Calculations on orthorhombic ordered Ga0.5Al0.5I2 (#33) with DFT (r2SCAN) yield a density of 3.82 g/cm³, an energy above competing phases of -3 meV/atom and a cohesive energy of 2.56 eV/atom.
With r2SCAN+rVV10, we obtain for Pb12Bi2Se15 (R-3m) a density of 8.09 g/cm³, an energy above competing phases of 3 meV/atom and a cohesive energy of 3.48 eV/atom.